[HSE06] ZnAlAsSe (Pmm2): formation energy = -0.70 eV per atom
[r2SCAN] tetragonal Tb4N3 (I4/mmm): formation energy = -1.61 eV per atom
[r2SCAN] orthorhombic AgCdAlTe3 (C222): formation energy = -0.47 eV per atom
[r2SCAN] cubic Sc2Zr2O7 (Fd-3m): formation energy = -3.54 eV per atom
[r2SCAN] tetragonal TiNb4C4 (I4/m): formation energy = -0.73 eV per atom
[r2SCAN+rVV10] rock-salt mercuric telluride (Fm-3m): formation energy = -0.07 eV per atom [experiment: HgTe (F-43m): formation enthalpy -33.9 kJ/mol (298 K)]
[r2SCAN] Li2Ni12Si7 (P-6): formation energy = -0.49 eV per atom
[r2SCAN] rhombohedral Hf6ON (R-3): formation energy = -1.25 eV per atom
[r2SCAN] tetragonal Ca2Ni6As5 (I4/mmm): formation energy = -0.60 eV per atom
[r2SCAN] La3NiGa (Pmc21): formation energy = -0.38 eV per atom
[r2SCAN] hexagonal Si3As2O9 (P6_3/m): formation energy = -2.36 eV per atom
[r2SCAN] tetragonal CuIn2AsTe2 (I-4m2): formation energy = -0.37 eV per atom
[HSE06] rhombohedral Ca3W2O9 (R-3c): formation energy = -2.67 eV per atom
[r2SCAN] hexagonal SrPtSi (P-6m2): formation energy = -0.96 eV per atom
[HSE06] tetragonal AgCd2GaS4 (I-42m): formation energy = -0.71 eV per atom
[r2SCAN+rVV10] Ba8Bi4O3 (C2): formation energy = -1.74 eV per atom
[r2SCAN] alpha′-Ag3In (Pm-3m): formation energy = -0.04 eV per atom
[r2SCANh] triclinic BaGa2SiSe6 (P1): formation energy = -1.09 eV per atom
[r2SCAN+U] orthorhombic BaFeF4 (Cmc2_1): formation energy = -3.38 eV per atom
[r2SCAN] monoclinic Rb2InGe4As7 (Cm): formation energy = -0.27 eV per atom
[r2SCAN] monoclinic YZrNi2 (P2_1/m): formation energy = -0.41 eV per atom
[r2SCAN] orthorhombic CaGaO(BO3) (Ccc2): formation energy = -2.70 eV per atom
[r2SCAN] tetragonal Co2Al (P4/mmm): formation energy = -0.32 eV per atom
[r2SCAN] K2NiF4-type Sr2FeO4: formation energy = -2.54 eV per atom
[r2SCAN] α-quartz beryllium fluoride (P3_121): formation energy = -3.50 eV per atom [experiment: formation enthalpy -1026.8 kJ/mol (quartz type, 298 K)]
[r2SCAN] trigonal Sc3Ir2 (P-3m1): formation energy = -0.93 eV per atom
[HSE06] trigonal PbSi3O8 (P3_221): formation energy = -2.28 eV per atom
[r2SCAN] orthorhombic La2Hg3 (Cmcm): formation energy = -0.56 eV per atom
[r2SCAN+rVV10] zinc-blende gallium bismuthide (F-43m): formation energy = 0.01 eV per atom
[r2SCAN] Ti2Co3Sn2 (R3m): formation energy = -0.35 eV per atom
[r2SCAN] tetragonal PuRh2Si2 (I4/mmm): formation energy = -1.05 eV per atom
[HSE06] orthorhombic SrPd3O6 (Cmmm): formation energy = -0.90 eV per atom